First-principles data

Task: estimate the r2SCAN with semicore states result for an O atom (bonded to 3 Ga at 1.82 to 2.09 Å) in amorphous InGaZnO₄ quenched at 270 K/ps (pristine, quenched model 3) (remark: such values missed their lab check; a learned potential made the glass).
Answer: ¹⁷O NMR quadrupolar coupling parameter C_Q 5.15 MHz